First-principles data

t-Hf<sub>0.5</sub>Zr<sub>0.5</sub>O<sub>2</sub>:Mg (P42/nmc) with 6.25% Mg on the cation sublattice and 3.12% charge-compensating V_O on the O sublattice, stress-free, one quasi-random Hf15Zr15Mg2O62 cell
functional: HSE06 hybrid DFT
remark: not checked against measurements; the tetragonal cell is distorted, and is tetragonal only on average
shortest cell edge in the pseudocubic setting: 5.082 Å
b<sub>pc</sub> (a<sub>pc</sub> ≤ b<sub>pc</sub> ≤ c<sub>pc</sub>): 5.082 Å
longest pseudocubic axis: 5.158 Å

free-standing (-101) slab of monoclinic (P21/c) Hf<sub>0.5</sub>Zr<sub>0.5</sub>O<sub>2</sub> with 6 cation layers, Hf and Zr in alternate planes, bare
functional: HSE06 on r²SCAN+rVV10 geometries
remark: not checked against measurements
surface energy γ (mean of both faces): 1.4 J/m²
ΔE vs. bulk monoclinic (P21/c): 496.7 meV per cation
abs. face-to-face vacuum-level offset: 0.00 eV

a-In–Ga–Zn–O with cation ratio In:Ga:Zn = 1:1:4, Zn atom (with a share of the trapped electrons; neighbours O at 1.91, 2.01 and 2.04 Å; nearest metal Ga at 2.50 Å; 3.28 Å from the defect) at interstitial H (charge -1; as a hydroxyl; nearest metals Zn at 2.5 Å, Zn at 2.5 Å, Zn at 2.5 Å, Zn at 2.6 Å and Zn at 3.1 Å)
functional: HSE06 on r²SCAN geometries
remark: such values missed their lab check; a learned potential made the glass; metals trap two of the electrons, and in HSE06 such forms are almost never as stable as charge +1; the sign means little, as η is near 1
⁶⁷Zn quadrupole coupling constant (C_Q): -12.3 MHz
quadrupolar asymmetry parameter η<sub>Q</sub>: 0.98

reduced-density amorphous InGaZnO<sub>4</sub> (ρ = 5.53 g cm⁻³), Zn atom (bonded to 4 O; 3.54 Å from the defect) at interstitial H (charge -1; as H on metal; nearest metals Zn at 1.7 Å, In at 1.9 Å, Zn at 3.0 Å, Ga at 3.3 Å and Ga at 3.5 Å)
functional: LAK on r²SCAN geometries
remark: such values missed their lab check; a learned potential made the glass; usually not the lowest form at this charge
⁶⁷Zn quadrupole coupling constant (C_Q): 44.8 MHz